Task: estimate the RPBE result for a single Cr adatom at an A step (with a square microfacet) of Ni(111).
Answer: first-neighbor distance to Ni at the foot of the step 2.49 Å, Bader charge at the step's foot 0.62 e and Hirshfeld spin moment, absolute value, at the step's foot 3.88 μB